Simulation summary

DFT-HSE06 gives interstitial Fe in diamond-cubic Ge [Fd-3m] (at the measured lattice, charge +1, spin 3/2, about C3v symmetry, nucleus: Ge with 4 Ge at 2.45 to 2.52 Å and 1 Fe at 2.52 Å, 2.52 Å from the atom with the most spin, mean of 3 alike) (remark: the isotropic part lacks core polarization) a principal HFCC A(⁷³Ge), smallest in magnitude of -0.13 MHz, a ⁷³Ge A-tensor principal component (second largest in magnitude) of -1.46 MHz and a ⁷³Ge principal hyperfine coupling constant (largest in magnitude) of -1.58 MHz. DFT-HSE06 predicts that a cobalt-on-silicon substitution (Co_Si) in zincblende SiGe (an ordered alloy, charge -2, spin 3/2, about Td symmetry, nucleus: Ge with 4 Si at 2.39 to 2.41 Å, 6.05 Å from the atom with the most spin, mean of 12 alike) (remark: the isotropic part lacks core polarization) has a principal HFCC A(⁷³Ge), smallest in magnitude of -1.80 MHz, a ⁷³Ge A-tensor principal component (second largest in magnitude) of -1.83 MHz and a ⁷³Ge principal hyperfine coupling constant (largest in magnitude) of -2.35 MHz. DFT-HSE06 predicts that an osmium-on-germanium substitution (Os_Ge) in rutile GeO2 (charge +1, spin 3/2, about D2h symmetry, nucleus: Ge with 6 O at 1.87 to 1.95 Å, 3.48 Å from the atom with the most spin, mean of 4 alike) (remark: the ground state is unsure; the isotropic part lacks core polarization) has a principal HFCC A(⁷³Ge), smallest in magnitude of -1.06 MHz, a ⁷³Ge A-tensor principal component (second largest in magnitude) of -1.07 MHz and a ⁷³Ge principal hyperfine coupling constant (largest in magnitude) of -1.47 MHz.